DFT results

Crystal & System & Theory & Remark & Initial-state In 1s core-level binding energy shift relative to the In average in the defect-free film [eV] & Initial-state ΔBE(In 1s) vs. the same atom without the defect [eV] \\
\hline
glassy InGaZnO$_4$ & In atom (bonded to 6 O; 3.71 Å from the defect) at interstitial H (charge +1; as a hydroxyl; nearest metals Ga at 2.6 Å, In at 2.6 Å, Zn at 2.6 Å, Zn at 2.9 Å and Ga at 3.2 Å) & r²SCAN & not checked against measurements; a learned potential made the glass; includes a lasting rearrangement of the glass; without the cell's charged background, about 0.2 eV higher per unit of positive charge; with the core hole its sign may differ & -0.26 & 0.06 \\